Computed values

Compound & Space group & Theory & Real part ε$_1$ of the complex permittivity for 633 nm light & Dielectric loss factor ε″ at 633 nm wavelength \\
\hline
Sr2AuZnSn2 & P-6m2 & DFT-r2SCAN & 2.2 & 13 \\